B-type samarium sesquioxide
functional: G₀W₀@r²SCAN
remark: 4f levels left out
calculated QP gap at the G0W0 level: 5.88 eV
expt.: Sm2O3 (B-form, C2/m): optical gap = 5.04 eV (film, 298 K, UV absorption edge)

cubic Al$_{2}$Y$_{6}$N (space group No. 225)
functional: r²SCAN+rVV10
rigidity modulus: 46 GPa
Young modulus: 112 GPa

tetragonal AuCo$_{2}$Y$_{5}$ (space group No. 140)
functional: r²SCAN
maximum atomic magnetic moment μ$_{max}$: 1.23 μ_B
magnetic polarization J: 0.00 T
magnitude of the spin polarization at the Fermi level: 0.00 %
energy by which FM order is favored over the best competing order: -32 meV per magnetic atom

zinc-blende ZnPo
functional: QSGW
minimum direct band gap (QSGW): 0.79 eV